First-principles data

DFT-PBE gives ordered In0.5Ga1.5O3 (space group R3) a calculated density of 6.469 g/cc, a mean NN distance of 1.975 Å, a lattice parameter a of 5.189 Å, a lattice constant c of 13.87 Å and an average distance d_avg from Ga to the 6 nearest atoms of 2.041 Å. DFT-PBE predicts that Cr2S3 (chromium(III) sulfide) (space group R-3) has a largest single-site spin moment (m_max) of 2.381 μB. As measured, it has an ordered moment of 1.82 μB (β, for Cr, 4.2 K, Cr III site).